PBEsol on HSE06 geometries gives a regular C-C bond with added F (charge -1; 0.2 Å into the 4H-SiC from the interface at the Si face (0001) of 4H-SiC; nearest its centre are H at 0.7 Å, C at 0.9 Å and C at 1.7 Å) in a stack of SiO2 on the polar faces of 4H-SiC (model 4) (remark: atoms' shifts narrowly missed their lab check; one small model of the interface; the passivant doesn't stay bonded at the defect) an initial-state C 1s binding-energy shift caused by the defect (one atom 0.9 Å from the defect's centre) of -0.56 eV, an initial-state C 1s binding-energy shift caused by the defect (one atom 1.7 Å from the defect's centre) of -0.44 eV, an initial-state C 1s binding-energy shift caused by the defect (one atom 1.9 Å from the defect's centre) of -0.25 eV, an initial-state C 1s binding-energy shift caused by the defect (one atom 2.4 Å from the defect's centre) of -0.34 eV, an initial-state Si 2p binding-energy shift caused by the defect (one atom 2.5 Å from the defect's centre) of -0.51 eV and an initial-state O 1s binding-energy shift caused by the defect (one atom 2.6 Å from the defect's centre) of -0.64 eV.